DFT results

orthorhombic Ta3N5, under uniaxial strain of -3% in the [100] direction | PET-OMAD-S (machine-learned potential) | elastic strain energy: 10.11 meV/atom | σ (uniaxial, tension positive): -8.429 GPa